First-principles data

[DFT-HSE06] O vacancy with added 2 H near the interface of HfO2/SiO2 on Si(001), 0.1 Å into the amorphous SiO2 from interface 1, the upper (001) face of Si against SiO2 (remark: one site in one model; not checked against measurements): energy change on passivation, with atoms exchanged with H₂ molecules and the Fermi level at the centre of the silicon band gap (negative if energy is released) = -0.09 eV